Relaxed structures from a DFT study of the reaction O-H* + Ta(NtBu)(NEt2)3 → O-Ta(NtBu)(NEt2)2* + HNEt2 (first ligand exchange) on amorphous HfO2 with 6.7 OH per nm²

They can include metastable forms and reference structures, such as a clean host or a free molecule. Learned potentials proposed many of the starting structures, and made any amorphous part.

A slab (C16H53Hf28N4O63Ta), relaxed in r2SCAN+rVV10 with the first 49 atoms held:
165
Lattice="11.0452 0 0 -0.3012 10.8186 0 0 0 32.5" pbc="T T F"
H 3.936 6.808 6
O 4.147 7.473 6.655
H 0.503 1.544 7.021
H 2.618 3.776 7.005
O 1.034 0.885 7.479
O 1.971 3.436 7.627
H 6.892 8.544 7.691
O 1.544 9.102 7.869
O 9.528 8.735 8.066
Hf 3.057 7.979 8.209
H 4.377 10.627 8.22
O 2.018 6.307 8.3
O 4.565 9.685 8.312
O 6.901 8.257 8.61
Hf -0.088 9.996 8.559
O 10.165 4.413 8.75
Hf 2.333 1.742 8.914
O 4.261 1.958 8.916
Hf 1.026 4.792 8.981
H 6.879 6.044 8.958
O 9.872 0.572 9.287
O 6.962 5.309 9.578
O 7.571 2.533 9.751
Hf 8.725 8.243 9.782
O 1.72 0.124 9.932
Hf 5.617 9.168 10.042
O 1.548 3.061 10.13
Hf 8.717 4.309 10.109
O 3.958 7.954 10.117
Hf 5.618 2.347 10.356
O 9.403 6.454 10.389
O 10.53 9.066 10.431
O 5.564 0.263 10.567
Hf 8.797 1.012 10.78
O 7.66 9.826 10.836
O 0.983 5.385 10.872
O 5.046 4.194 10.951
O 6.887 7.56 10.973
O 9.74 2.813 11.216
Hf 6.206 5.764 11.69
O 1.466 8.172 11.661
Hf 0.733 10.249 11.7
Hf -0.152 6.857 11.828
Hf 0.517 3.438 11.92
O 7.726 4.499 11.956
O 4.279 2.079 12.061
O 6.846 1.814 12.203
Hf 3.387 7.977 12.179
O 5.192 9.052 12.168
O 9.965 0.159 12.259
O 0.985 1.477 12.342
O 4.167 6.113 12.324
Hf 5.153 0.299 12.641
O 10.298 5.038 12.593
O 2.799 10.177 12.557
Hf 4.022 4.003 12.761
O 9.411 8.088 12.799
Hf 7.379 8.69 12.754
O 2.083 3.875 13.152
O 6.731 6.891 13.474
O 6.686 10.456 13.503
Hf 7.48 3.127 13.607
O 5.776 4.253 13.582
O 0.456 9.901 13.734
O 0.404 6.869 13.913
Hf 10.787 1.057 13.986
O 8.858 1.721 14.243
O -0.077 3.149 14.223
O 3.03 8.11 14.247
O 4.429 0.172 14.539
Hf 10.23 5.153 14.576
O 8.281 4.714 14.793
H 5.771 4.927 14.842
Hf 10.16 8.596 14.753
O 7.947 8.763 14.84
Hf 2.26 10.089 14.762
O 3.208 5.194 14.987
Hf 7.917 0.14 15.148
O 1.572 1.222 15.073
O 6.567 1.878 15.101
Hf 1.853 3.312 15.141
O 3.91 2.868 15.257
Hf 7.446 6.688 15.407
Hf 1.932 6.8 15.365
O 9.632 10.522 15.396
O 9.489 6.834 15.623
O 0.757 5.045 15.803
O 5.848 5.347 15.776
O 1.007 8.609 15.868
Hf 4.937 1.348 16.111
Hf 4.2 4.618 16.724
O 3.132 10.68 16.716
O 6.239 10.712 16.715
H 8.608 3.596 16.905
H 6.119 9.795 17.016
O 6.818 7.524 17.076
O 2.343 3.586 17.211
O 2.979 6.4 17.171
H 9.664 2.211 17.29
H 2.55 10.71 17.481
O 5.005 2.81 17.604
C 8.811 2.809 17.634
H 1.672 4.185 17.562
H 7.924 2.17 17.681
H 5.614 6.26 17.966
H 3.092 6.892 17.987
H 6.921 7.414 18.079
H 10.312 5.016 18.222
O 5.202 5.476 18.382
H 4.657 8.215 18.359
H 5.217 2.976 18.571
H 8.237 9.254 18.673
H 0.189 3.586 18.759
C 9.092 3.4 19.021
C 10.381 4.233 18.981
H 5.521 9.565 19.07
C 4.892 8.707 19.305
N 8.002 4.24 19.426
H 5.571 0.92 19.536
H 3.181 2.885 19.608
H 10.109 1.608 19.718
H 3.383 4.615 19.726
N 6.812 7.114 19.727
H 3.966 9.083 19.75
H 8.88 7.102 19.822
C 8.266 9.165 19.762
H 8.37 1.624 20.038
C 9.269 2.243 20.016
H 10.552 4.707 19.951
Ta 6.538 5.036 20.049
H 9.236 9.53 20.109
C 3.615 3.676 20.238
C 8.059 7.718 20.203
H 7.503 9.827 20.179
N 5.073 3.555 20.299
C 5.609 7.758 20.263
H 4.058 0.936 20.452
C 5.141 1.057 20.532
H 4.869 6.985 20.554
H 9.459 2.619 21.023
C 5.53 2.415 21.099
H 5.518 0.254 21.171
H 6.619 2.467 21.16
H 5.845 8.286 21.198
H 8.114 7.664 21.303
H 1.819 3.839 21.413
C 2.885 3.664 21.579
H 9.008 4.709 21.828
N 7.003 5.155 21.999
H 5.173 2.499 22.135
H 2.981 2.704 22.088
H 3.258 4.438 22.252
H 5.043 5.743 22.365
C 8.291 4.893 22.628
C 5.944 5.502 22.94
H 7.944 2.804 23.094
H 8.646 5.786 23.162
H 6.58 7.548 23.294
C 8.286 3.712 23.594
H 5.669 4.631 23.553
C 6.255 6.676 23.864
H 9.294 3.534 23.977
H 5.365 6.949 24.435
H 7.636 3.889 24.453
H 7.041 6.431 24.579

A slab (C16H53Hf28N4O63Ta), relaxed in r2SCAN+rVV10 with the first 49 atoms held:
165
Lattice="11.0452 0 0 -0.3012 10.8186 0 0 0 32.5" pbc="T T F"
H 3.936 6.808 6
O 4.147 7.473 6.655
H 0.503 1.544 7.021
H 2.618 3.776 7.005
O 1.034 0.885 7.479
O 1.971 3.436 7.627
H 6.892 8.544 7.691
O 1.544 9.102 7.869
O 9.528 8.735 8.066
Hf 3.057 7.979 8.209
H 4.377 10.627 8.22
O 2.018 6.307 8.3
O 4.565 9.685 8.312
O 6.901 8.257 8.61
Hf -0.088 9.996 8.559
O 10.165 4.413 8.75
Hf 2.333 1.742 8.914
O 4.261 1.958 8.916
Hf 1.026 4.792 8.981
H 6.879 6.044 8.958
O 9.872 0.572 9.287
O 6.962 5.309 9.578
O 7.571 2.533 9.751
Hf 8.725 8.243 9.782
O 1.72 0.124 9.932
Hf 5.617 9.168 10.042
O 1.548 3.061 10.13
Hf 8.717 4.309 10.109
O 3.958 7.954 10.117
Hf 5.618 2.347 10.356
O 9.403 6.454 10.389
O 10.53 9.066 10.431
O 5.564 0.263 10.567
Hf 8.797 1.012 10.78
O 7.66 9.826 10.836
O 0.983 5.385 10.872
O 5.046 4.194 10.951
O 6.887 7.56 10.973
O 9.74 2.813 11.216
Hf 6.206 5.764 11.69
O 1.466 8.172 11.661
Hf 0.733 10.249 11.7
Hf -0.152 6.857 11.828
Hf 0.517 3.438 11.92
O 7.726 4.499 11.956
O 4.279 2.079 12.061
O 6.846 1.814 12.203
Hf 3.387 7.977 12.179
O 5.192 9.052 12.168
O 9.962 0.161 12.262
O 0.983 1.476 12.342
O 4.167 6.113 12.324
Hf 5.149 0.299 12.639
O 10.302 5.038 12.597
O 2.799 10.177 12.554
Hf 4.02 4.005 12.759
O 9.41 8.087 12.796
Hf 7.378 8.691 12.752
O 2.084 3.87 13.154
O 6.723 6.892 13.471
O 6.683 10.458 13.502
Hf 7.479 3.125 13.61
O 5.772 4.243 13.587
O 0.456 9.901 13.733
O 0.406 6.871 13.912
Hf 10.786 1.057 13.989
O -0.075 3.149 14.229
O 3.036 8.112 14.244
O 8.859 1.721 14.253
O 4.423 0.183 14.537
Hf 10.234 5.151 14.579
O 8.276 4.723 14.765
Hf 10.162 8.592 14.751
O 7.947 8.759 14.834
Hf 2.258 10.09 14.763
H 5.771 4.916 14.85
O 3.22 5.185 14.99
Hf 7.915 0.13 15.149
O 1.571 1.22 15.075
O 6.58 1.879 15.132
Hf 1.857 3.314 15.146
O 3.909 2.86 15.28
Hf 7.445 6.682 15.399
Hf 1.944 6.799 15.364
O 9.632 10.517 15.398
O 9.488 6.832 15.622
O 0.776 5.058 15.793
O 5.856 5.333 15.784
O 1.012 8.605 15.866
Hf 4.938 1.334 16.123
Hf 4.205 4.603 16.733
O 3.129 10.667 16.717
O 6.219 10.669 16.689
H 8.659 3.744 16.919
H 6.111 9.75 16.989
O 6.831 7.524 17.072
H 10.259 3.038 17.234
O 2.332 3.586 17.224
O 3.007 6.405 17.169
H 2.546 10.696 17.481
O 4.985 2.786 17.629
C 9.486 3.708 17.63
H 1.657 4.176 17.582
H 9.908 4.712 17.733
H 5.636 6.232 17.986
H 3.131 6.91 17.975
H 7.505 1.884 18.113
H 6.938 7.386 18.069
H 9.101 1.123 18.328
O 5.232 5.438 18.387
H 9.25 7.39 18.433
H 4.773 8.349 18.362
H 5.176 2.955 18.601
C 8.37 1.807 18.774
C 8.98 3.199 18.98
H 5.735 9.572 19.187
C 5.022 8.759 19.343
N 7.985 4.105 19.483
C 9.308 7.301 19.521
H 5.129 0.882 19.648
H 10.932 2.445 19.563
H 8.037 1.376 19.721
H 3.112 2.951 19.691
H 3.392 4.674 19.726
N 6.843 7.064 19.734
H 9.481 6.25 19.76
H 4.121 9.19 19.787
H 10.16 7.888 19.868
H 7.905 8.861 19.947
C 10.158 3.108 19.959
H 10.597 4.096 20.116
Ta 6.556 4.986 20.075
C 8.032 7.793 20.18
N 5.039 3.559 20.325
C 3.588 3.75 20.278
C 5.623 7.692 20.254
H 4.843 6.924 20.414
C 4.867 1.08 20.69
H 3.778 1.047 20.776
H 9.83 2.718 20.925
C 5.443 2.413 21.147
H 6.533 2.353 21.11
H 5.813 8.122 21.248
H 5.273 0.267 21.296
H 8.131 7.72 21.276
H 1.815 4.012 21.473
C 2.881 3.836 21.629
H 9.015 4.656 21.871
N 7.014 5.131 22.022
H 5.191 2.579 22.204
H 2.977 2.91 22.2
H 3.276 4.648 22.242
H 5.089 5.833 22.362
C 8.286 4.82 22.662
C 5.965 5.541 22.949
H 7.924 2.714 23.017
H 8.642 5.684 23.24
H 6.722 7.543 23.314
C 8.241 3.598 23.575
H 5.632 4.688 23.561
C 6.328 6.696 23.878
H 9.229 3.402 23.997
H 7.548 3.735 24.408
H 5.441 7.027 24.424
H 7.077 6.405 24.616

A slab (C16H53Hf28N4O63Ta), relaxed in r2SCAN+rVV10 with the first 49 atoms held:
165
Lattice="11.0452 0 0 -0.3012 10.8186 0 0 0 32.5" pbc="T T F"
H 3.936 6.808 6
O 4.147 7.473 6.655
H 0.503 1.544 7.021
H 2.618 3.776 7.005
O 1.034 0.885 7.479
O 1.971 3.436 7.627
H 6.892 8.544 7.691
O 1.544 9.102 7.869
O 9.528 8.735 8.066
Hf 3.057 7.979 8.209
H 4.377 10.627 8.22
O 2.018 6.307 8.3
O 4.565 9.685 8.312
O 6.901 8.257 8.61
Hf -0.088 9.996 8.559
O 10.165 4.413 8.75
Hf 2.333 1.742 8.914
O 4.261 1.958 8.916
Hf 1.026 4.792 8.981
H 6.879 6.044 8.958
O 9.872 0.572 9.287
O 6.962 5.309 9.578
O 7.571 2.533 9.751
Hf 8.725 8.243 9.782
O 1.72 0.124 9.932
Hf 5.617 9.168 10.042
O 1.548 3.061 10.13
Hf 8.717 4.309 10.109
O 3.958 7.954 10.117
Hf 5.618 2.347 10.356
O 9.403 6.454 10.389
O 10.53 9.066 10.431
O 5.564 0.263 10.567
Hf 8.797 1.012 10.78
O 7.66 9.826 10.836
O 0.983 5.385 10.872
O 5.046 4.194 10.951
O 6.887 7.56 10.973
O 9.74 2.813 11.216
Hf 6.206 5.764 11.69
O 1.466 8.172 11.661
Hf 0.733 10.249 11.7
Hf -0.152 6.857 11.828
Hf 0.517 3.438 11.92
O 7.726 4.499 11.956
O 4.279 2.079 12.061
O 6.846 1.814 12.203
Hf 3.387 7.977 12.179
O 5.192 9.052 12.168
O 9.971 0.164 12.26
O 4.173 6.119 12.338
O 0.994 1.485 12.352
Hf 5.143 0.298 12.645
O 10.3 5.043 12.597
O 2.795 10.183 12.552
Hf 7.387 8.702 12.745
Hf 4.029 3.978 12.797
O 9.414 8.094 12.811
O 2.071 3.941 13.142
O 6.743 6.896 13.458
O 6.697 10.464 13.491
Hf 7.495 3.133 13.588
O 5.804 4.288 13.573
O 0.461 9.91 13.741
O 0.408 6.872 13.927
Hf 10.795 1.06 13.992
O -0.068 3.159 14.226
O 8.872 1.731 14.252
O 3.026 8.123 14.255
O 4.448 0.147 14.537
Hf 10.251 5.161 14.579
O 8.292 4.744 14.756
H 5.775 4.935 14.815
Hf 10.173 8.608 14.766
Hf 2.28 10.108 14.766
O 7.931 8.757 14.856
O 3.899 2.872 15.043
O 3.216 5.217 15.024
Hf 7.902 0.156 15.14
O 1.568 1.231 15.086
O 6.59 1.909 15.086
Hf 1.87 3.324 15.12
Hf 7.461 6.672 15.345
Hf 1.946 6.808 15.385
O 9.619 10.526 15.404
O 9.487 6.843 15.639
O 0.766 5.057 15.827
O 5.862 5.371 15.753
O 1.002 8.621 15.884
Hf 4.928 1.452 16.094
Hf 4.248 4.637 16.749
O 3.133 10.756 16.725
O 6.235 10.778 16.729
H 6.038 9.873 17.011
H 9.656 3.238 17.082
O 6.738 7.43 17.092
O 2.364 3.59 17.199
H 7.92 3.602 17.186
O 2.974 6.419 17.219
H 2.798 0.062 17.435
H 9.114 4.893 17.434
O 4.979 2.888 17.475
H 1.683 4.229 17.454
C 8.9 3.835 17.607
H 5.777 6.343 17.894
H 7.242 7.543 17.912
H 3.143 6.986 17.974
H 9.417 7.326 18.285
O 5.305 5.608 18.398
H 4.811 8.192 18.506
H 8.873 8.979 18.619
H 9.452 1.462 18.852
H 7.706 1.764 18.907
H 5.088 3.252 19.138
C 8.922 3.55 19.109
C 9.327 8.088 19.064
C 8.669 2.054 19.336
H 0.036 3.354 19.25
H 10.339 8.363 19.372
H 10.481 5.005 19.504
H 6.776 9.291 19.456
H 4.903 0.881 19.561
H 3.343 4.797 19.647
C 4.863 8.36 19.582
H 2.937 3.103 19.744
C 10.28 3.949 19.7
N 7.878 4.32 19.733
H 4.328 9.282 19.81
N 7.115 7.266 19.953
C 6.309 8.485 20.044
N 4.965 3.575 20.127
Ta 6.467 5.311 20.125
H 4.335 7.541 20.084
C 3.514 3.891 20.235
C 8.522 7.571 20.255
H 8.67 1.814 20.402
C 4.711 1.123 20.609
H 9.002 6.671 20.645
H 3.63 1.139 20.764
H 10.288 3.788 20.78
H 6.455 2.346 20.876
C 5.375 2.439 20.981
H 8.56 8.318 21.063
H 6.317 8.848 21.087
H 5.125 0.32 21.223
H 1.99 4.463 21.62
C 3.022 4.109 21.653
H 5.182 2.702 22.02
N 6.464 5.278 22.139
H 5.106 6.853 22.065
H 3.033 3.189 22.239
H 3.623 4.851 22.179
H 7.758 3.695 22.421
C 5.717 6.328 22.813
H 7.343 7.753 22.85
C 7.33 4.499 23.019
H 8.18 5.113 23.357
H 4.996 5.909 23.531
C 6.589 7.356 23.53
H 5.976 8.183 23.896
H 5.769 3.318 23.975
C 6.641 3.915 24.25
H 7.103 6.918 24.387
H 7.336 3.269 24.79
H 6.308 4.689 24.943

A slab (C16H53Hf28N4O63Ta), relaxed in r2SCAN+rVV10 with the first 49 atoms held:
165
Lattice="11.0452 0 0 -0.3012 10.8186 0 0 0 32.5" pbc="T T F"
H 3.936 6.808 6
O 4.146 7.474 6.655
H 0.503 1.544 7.021
H 2.618 3.776 7.006
O 1.034 0.885 7.479
O 1.971 3.436 7.627
H 6.892 8.544 7.691
O 1.544 9.102 7.87
O 9.528 8.735 8.066
Hf 3.057 7.979 8.209
H 4.377 10.627 8.22
O 2.018 6.307 8.3
O 4.565 9.685 8.312
O 6.901 8.256 8.61
Hf -0.088 9.996 8.558
O 10.165 4.413 8.75
Hf 2.333 1.742 8.914
O 4.261 1.958 8.916
Hf 1.026 4.792 8.981
H 6.879 6.044 8.958
O 9.872 0.572 9.287
O 6.962 5.309 9.578
O 7.57 2.533 9.751
Hf 8.725 8.243 9.782
O 1.72 0.124 9.932
Hf 5.617 9.168 10.042
O 1.548 3.061 10.13
Hf 8.717 4.309 10.109
O 3.958 7.954 10.117
Hf 5.618 2.347 10.356
O 9.403 6.454 10.39
O 10.53 9.066 10.431
O 5.564 0.263 10.567
Hf 8.797 1.012 10.78
O 7.66 9.826 10.836
O 0.983 5.385 10.872
O 5.046 4.194 10.951
O 6.887 7.56 10.973
O 9.74 2.813 11.216
Hf 6.206 5.764 11.69
O 1.466 8.172 11.661
Hf 0.732 10.249 11.7
Hf -0.152 6.857 11.828
Hf 0.517 3.438 11.92
O 7.726 4.499 11.956
O 4.279 2.08 12.061
O 6.846 1.814 12.203
Hf 3.387 7.977 12.179
O 5.192 9.052 12.168
O 9.955 0.165 12.265
O 0.981 1.479 12.341
O 4.175 6.114 12.333
O 2.793 10.18 12.549
Hf 5.157 0.301 12.637
O 10.298 5.04 12.595
Hf 7.388 8.697 12.741
Hf 4.031 3.995 12.784
O 9.411 8.092 12.794
O 2.085 3.891 13.156
O 6.744 6.889 13.467
O 6.698 10.459 13.48
Hf 7.487 3.131 13.6
O 5.786 4.261 13.609
O 0.45 9.906 13.729
O 0.393 6.869 13.922
Hf 10.787 1.065 13.991
O -0.07 3.157 14.222
O 3.014 8.112 14.243
O 8.862 1.732 14.27
O 4.44 0.132 14.531
Hf 10.234 5.155 14.58
O 8.289 4.705 14.79
Hf 10.164 8.599 14.756
O 7.945 8.767 14.837
Hf 2.252 10.088 14.758
H 5.804 4.904 14.903
O 3.205 5.211 15.017
Hf 7.908 0.131 15.138
O 1.561 1.226 15.075
O 6.556 1.859 15.06
O 3.892 2.848 15.2
Hf 1.862 3.328 15.15
Hf 7.431 6.716 15.378
Hf 1.932 6.802 15.378
O 9.628 10.521 15.4
O 9.47 6.842 15.628
O 0.751 5.036 15.833
O 5.884 5.355 15.824
O 0.992 8.626 15.863
Hf 4.919 1.36 16.066
O 3.103 10.72 16.711
O 6.224 10.692 16.687
Hf 4.215 4.701 16.794
H 8.201 2.173 17.03
O 6.655 7.673 16.967
H 6.116 9.757 16.952
H 8.495 4.483 17.15
O 2.431 3.533 17.225
O 2.97 6.484 17.162
H 10.492 2.977 17.442
H 2.479 10.8 17.438
O 5.214 2.902 17.488
H 10.448 1.217 17.561
H 6.079 7.162 17.554
H 1.769 4.04 17.71
C 10.103 2.142 18.031
H 6.032 3.033 18.011
H 3.145 6.916 18.001
C 8.577 2.167 18.069
C 8.33 4.603 18.229
H 7.476 5.277 18.342
H 8.22 1.229 18.512
O 4.868 5.531 18.52
H 9.679 6.266 18.473
H 10.464 4.703 18.704
N 7.96 3.289 18.779
C 9.544 5.261 18.879
H 10.522 2.208 19.039
H 4.619 0.886 19.084
H 5.423 5.077 19.166
H 6.331 0.63 19.26
H 2.884 2.12 19.703
C 5.407 0.751 19.841
H 3.541 3.739 19.92
H 6.363 6.978 19.927
H 4.889 9.423 19.936
H 9.391 5.336 19.958
C 3.194 2.851 20.452
Ta 7.217 3.004 20.636
H 8.016 6.992 20.565
C 4.842 10.28 20.612
H 8.126 0.431 20.73
N 5.52 1.949 20.663
C 6.961 7.048 20.837
H 2.315 3.12 21.041
H 3.856 10.283 21.079
H 9.812 0.542 21.167
N 6.864 4.643 21.234
H 4.495 5.883 21.264
H 6.773 8.023 21.292
C 4.293 2.32 21.365
H -0.041 3.428 21.424
H 5.589 10.14 21.396
C 8.799 0.738 21.545
N 8.601 2.165 21.79
C 6.591 5.931 21.82
H 3.918 1.462 21.938
H 4.551 3.087 22.097
H 0.317 1.859 22.156
C 5.099 6.034 22.161
C 10.93 2.845 22.344
H 8.281 9.612 22.463
H 4.869 7.02 22.572
C 8.215 10.664 22.749
C 9.476 2.758 22.791
H 4.823 5.279 22.901
H 8.489 6.055 22.86
H 9.102 3.761 22.996
H 7.515 0.041 23.14
H 0.495 3.329 23.11
C 7.424 6.088 23.098
H 9.235 0.014 23.551
H 7.208 7.044 23.581
H 9.411 2.203 23.736
H 7.199 5.284 23.801

A slab (C12H42Hf28N3O63Ta), relaxed in r2SCAN+rVV10 with the first 49 atoms held:
149
Lattice="11.0452 0 0 -0.3012 10.8186 0 0 0 32.5" pbc="T T F"
H 3.936 6.808 6
O 4.147 7.473 6.655
H 0.503 1.544 7.021
H 2.618 3.776 7.005
O 1.034 0.885 7.479
O 1.971 3.436 7.627
H 6.892 8.544 7.691
O 1.544 9.102 7.869
O 9.528 8.735 8.066
Hf 3.057 7.979 8.209
H 4.377 10.627 8.22
O 2.018 6.307 8.3
O 4.565 9.685 8.312
O 6.901 8.257 8.61
Hf -0.088 9.996 8.559
O 10.165 4.413 8.75
Hf 2.333 1.742 8.914
O 4.261 1.958 8.916
Hf 1.026 4.792 8.981
H 6.879 6.044 8.958
O 9.872 0.572 9.287
O 6.962 5.309 9.578
O 7.571 2.533 9.751
Hf 8.725 8.243 9.782
O 1.72 0.124 9.932
Hf 5.617 9.168 10.042
O 1.548 3.061 10.13
Hf 8.717 4.309 10.109
O 3.958 7.954 10.117
Hf 5.618 2.347 10.356
O 9.403 6.454 10.389
O 10.53 9.066 10.431
O 5.564 0.263 10.567
Hf 8.797 1.012 10.78
O 7.66 9.826 10.836
O 0.983 5.385 10.872
O 5.046 4.194 10.951
O 6.887 7.56 10.973
O 9.74 2.813 11.216
Hf 6.206 5.764 11.69
O 1.466 8.172 11.661
Hf 0.733 10.249 11.7
Hf -0.152 6.857 11.828
Hf 0.517 3.438 11.92
O 7.726 4.499 11.956
O 4.279 2.079 12.061
O 6.846 1.814 12.203
Hf 3.387 7.977 12.179
O 5.192 9.052 12.168
O 9.954 0.16 12.262
O 0.98 1.474 12.337
O 4.177 6.115 12.327
Hf 5.157 0.302 12.633
O 10.293 5.037 12.589
O 2.797 10.177 12.555
Hf 7.385 8.699 12.741
Hf 4.032 4.004 12.786
O 9.407 8.094 12.786
O 2.089 3.869 13.152
O 6.738 6.888 13.464
O 6.692 10.46 13.487
Hf 7.492 3.13 13.602
O 5.79 4.258 13.612
O 0.453 9.908 13.726
O 0.39 6.869 13.919
Hf 10.782 1.056 13.984
O -0.08 3.149 14.206
O 8.858 1.721 14.262
O 3.022 8.113 14.256
O 4.444 0.145 14.533
Hf 10.234 5.156 14.573
Hf 10.164 8.595 14.744
O 8.289 4.699 14.806
O 7.945 8.765 14.831
Hf 2.256 10.074 14.752
H 5.826 4.873 14.918
O 3.227 5.225 14.956
Hf 7.911 0.129 15.141
O 1.556 1.226 15.073
O 6.565 1.873 15.08
Hf 1.842 3.304 15.136
O 3.9 2.875 15.214
Hf 7.434 6.701 15.368
Hf 1.933 6.798 15.414
O 9.628 10.518 15.395
O 9.47 6.839 15.609
O 0.761 5.025 15.804
O 5.89 5.329 15.841
O 0.991 8.628 15.847
Hf 4.919 1.366 16.063
Hf 4.154 4.723 16.719
O 3.1 10.745 16.709
O 6.242 10.735 16.716
O 6.679 7.655 16.956
H 6.144 9.812 17.015
O 2.415 3.517 17.193
O 2.898 6.422 17.194
H 2.76 0.076 17.409
O 5.108 2.897 17.548
H 6.113 7.145 17.553
H 1.807 4.02 17.752
H 9.902 6.922 18.022
H 5.836 2.97 18.168
H 0.622 9.327 18.197
O 4.84 5.688 18.463
H 4.659 8.517 18.559
H 2.306 9.188 18.6
H 9.602 8.532 18.678
C 9.739 7.481 18.945
C 1.296 9.057 19.02
H 5.357 5.275 19.159
Ta 2.852 6.623 19.219
H 0.877 2.954 19.314
H 8.802 7.141 19.396
N 1.153 7.649 19.37
H 5.525 10.671 19.381
H 3.361 2.656 19.574
C 4.917 8.611 19.628
H 5.966 8.278 19.689
H 3.823 10.476 19.839
H 1.654 0.221 19.892
C -0.144 7.278 19.911
C 4.831 10.092 19.996
N 2.391 5.12 20.056
H -0.08 6.225 20.189
C 1.122 10.014 20.194
C 0.805 3.284 20.352
H -0.023 3.991 20.437
N 4.035 7.739 20.391
C 3.265 2.928 20.626
H 0.093 10.01 20.561
C 2.118 3.931 20.815
H 10.703 7.833 20.84
H 0.575 2.409 20.965
H 4.209 3.369 20.958
H 1.785 9.736 21.017
H 5.095 10.26 21.042
H 3.087 2.023 21.213
H 6.422 6.852 21.453
H 5.213 5.566 21.634
C 4.386 7.552 21.786
C 5.521 6.551 21.994
H 4.66 8.513 22.242
C 1.999 4.308 22.297
H 3.497 7.205 22.32
H 1.199 5.038 22.437
H 2.933 4.753 22.647
H 1.782 3.428 22.909
H 5.782 6.46 23.051

A slab (C12H42Hf28N3O63Ta), relaxed in r2SCAN+rVV10 with the first 49 atoms held:
149
Lattice="11.0452 0 0 -0.3012 10.8186 0 0 0 32.5" pbc="T T F"
H 3.936 6.808 6
O 4.147 7.473 6.655
H 0.503 1.544 7.021
H 2.618 3.776 7.005
O 1.034 0.885 7.479
O 1.971 3.436 7.627
H 6.892 8.544 7.691
O 1.544 9.102 7.869
O 9.528 8.735 8.066
Hf 3.057 7.979 8.209
H 4.377 10.627 8.22
O 2.018 6.307 8.3
O 4.565 9.685 8.312
O 6.901 8.257 8.61
Hf -0.088 9.996 8.559
O 10.165 4.413 8.75
Hf 2.333 1.742 8.914
O 4.261 1.958 8.916
Hf 1.026 4.792 8.981
H 6.879 6.044 8.958
O 9.872 0.572 9.287
O 6.962 5.309 9.578
O 7.571 2.533 9.751
Hf 8.725 8.243 9.782
O 1.72 0.124 9.932
Hf 5.617 9.168 10.042
O 1.548 3.061 10.13
Hf 8.717 4.309 10.109
O 3.958 7.954 10.117
Hf 5.618 2.347 10.356
O 9.403 6.454 10.389
O 10.53 9.066 10.431
O 5.564 0.263 10.567
Hf 8.797 1.012 10.78
O 7.66 9.826 10.836
O 0.983 5.385 10.872
O 5.046 4.194 10.951
O 6.887 7.56 10.973
O 9.74 2.813 11.216
Hf 6.206 5.764 11.69
O 1.466 8.172 11.661
Hf 0.733 10.249 11.7
Hf -0.152 6.857 11.828
Hf 0.517 3.438 11.92
O 7.726 4.499 11.956
O 4.279 2.079 12.061
O 6.846 1.814 12.203
Hf 3.387 7.977 12.179
O 5.192 9.052 12.168
O 9.953 0.159 12.263
O 0.979 1.474 12.337
O 4.176 6.115 12.326
Hf 5.157 0.302 12.633
O 10.294 5.038 12.589
O 2.797 10.177 12.555
Hf 7.385 8.701 12.74
Hf 4.031 4.004 12.787
O 9.408 8.094 12.784
O 2.088 3.869 13.152
O 6.739 6.889 13.462
O 6.691 10.461 13.488
Hf 7.493 3.13 13.601
O 5.791 4.26 13.61
O 0.453 9.908 13.726
O 0.392 6.87 13.921
Hf 10.781 1.055 13.984
O -0.081 3.149 14.206
O 8.858 1.719 14.263
O 3.02 8.113 14.257
O 4.443 0.145 14.533
Hf 10.233 5.158 14.573
Hf 10.163 8.595 14.742
O 8.29 4.697 14.804
O 7.944 8.767 14.829
Hf 2.256 10.075 14.754
H 5.829 4.868 14.913
O 3.226 5.227 14.954
Hf 7.909 0.128 15.142
O 1.555 1.227 15.072
O 6.565 1.876 15.08
Hf 1.839 3.303 15.135
O 3.902 2.879 15.208
Hf 7.431 6.7 15.364
Hf 1.934 6.799 15.422
O 9.627 10.517 15.396
O 9.464 6.839 15.599
O 0.76 5.027 15.806
O 5.892 5.322 15.837
O 0.991 8.628 15.852
Hf 4.919 1.368 16.06
Hf 4.154 4.718 16.711
O 6.237 10.738 16.718
O 3.098 10.754 16.706
O 6.656 7.66 16.942
H 6.13 9.813 17.01
O 2.416 3.513 17.188
O 2.906 6.413 17.202
H 2.761 0.084 17.41
H 6.087 7.141 17.53
O 5.097 2.893 17.552
H 1.815 4.012 17.759
H 10.419 6.265 18.061
H 9.926 7.957 18.059
H 5.809 2.963 18.191
H 0.674 9.38 18.319
O 4.864 5.689 18.451
H 2.39 9.169 18.504
C 10.032 7.071 18.689
H 4.779 8.556 18.693
H 9.031 6.799 19.034
H 5.401 5.3 19.145
C 1.439 9.082 19.05
Ta 2.916 6.592 19.239
H 0.937 2.883 19.252
N 1.27 7.688 19.433
H 6.978 9.28 19.458
H 3.376 2.641 19.752
H 6.802 7.566 19.839
C 4.928 8.654 19.782
H 1.954 0.254 19.883
C -0.072 7.326 19.858
N 2.373 5.102 20.048
H 4.576 9.671 20.033
C 6.424 8.564 20.069
C 0.75 3.288 20.249
H -0.061 4.016 20.186
C 1.465 10.052 20.228
N 4.107 7.659 20.45
H 0.006 6.425 20.469
H 10.555 8.111 20.503
C 3.175 2.943 20.783
C 2.014 3.946 20.821
H 0.515 10.059 20.764
H 0.427 2.461 20.887
H 2.253 9.772 20.931
H 6.632 8.779 21.119
H 4.078 3.401 21.193
H 2.941 2.054 21.373
C 4.097 7.698 21.901
H 4.763 5.672 22.199
H 4.364 8.71 22.241
C 1.745 4.374 22.27
H 0.926 5.095 22.305
H 6.068 6.858 22.298
H 3.074 7.518 22.252
C 5.024 6.673 22.551
H 2.632 4.845 22.696
H 1.477 3.513 22.888
H 4.924 6.689 23.639
